Calculated properties

Compound & Case & Method & Remark & Result \\
\hline
the reaction O2* → 2 O* on Ir(211) precovered with 1.6 (Cp) per nm² & 1.82 nm² cell & harmonic transition-state theory on RPBE//rev-vdW-DF2 & any barrier to entering the layer is left out & log10 γ (reaction probability per gas-phase collision with the surface, no blocking by the layer, 300 °C) 0.0 \\
reaction chd* → cyclo[CH$_2$CHCHCHCHCH]* + H* on Ru(0001) precovered with 5.9 CH$_3$ per nm² & 1.02 nm² cell, chd: 1,3-cyclohexadiene & harmonic transition-state theory on optB88-vdW//rev-vdW-DF2 & the same calculation in rev-vdW-DF2 missed its lab check on clean surfaces' barriers; any barrier to entering the layer is left out; may be too fast, as any rise to the separated fragments isn't counted & log10 γ (reaction probability per gas-phase collision with the surface, no blocking by the layer, 300 °C) 0.0 \\
the reaction H2O* → OH* + H* on Mo(110) precovered with 4.5 N(CH3)2 per nm² & 1.12 nm² cell & harmonic transition-state theory on rev-vdW-DF2 & this method missed its lab check on clean surfaces' barriers; the layer rearranges into a higher form than its reference, and a lower one may exist; any barrier to entering the layer is left out & log10 γ (reaction probability per gas-phase collision with the surface, no blocking by the layer, 300 °C) -2.7 \\
reaction Rh(EtCp)(cod)* → Rh(cod)* + (EtCp)* on Rh(211) precovered with 11.2 H per nm² & 1.78 nm² cell, cod: 1,5-cyclooctadiene & harmonic transition-state theory on optB88-vdW//rev-vdW-DF2 & the same calculation in rev-vdW-DF2 missed its lab check on clean surfaces' barriers; may be too fast, as any rise to the separated fragments isn't counted & log10 γ (reaction probability per gas-phase collision with the surface, no blocking by the layer, 300 °C) 0.0 \\
the reaction Ru(tmm)(CO)3* → Ru(tmm)(CO)2* + CO* on Al-terminated RuAl(100) precovered with 14.9 Al per nm² & 1.61 nm² cell, tmm: trimethylenemethane & harmonic transition-state theory on r²SCAN+rVV10//rev-vdW-DF2 & the same calculation in rev-vdW-DF2 missed its lab check on clean surfaces' barriers; the saddle has no imaginary mode on a rigid slab; the surface itself rearranges; the layer is metastable; may be too fast, as any rise to the separated fragments isn't counted & common logarithm of the reaction probability per molecule striking the surface from the gas at 300 °C 0.0 \\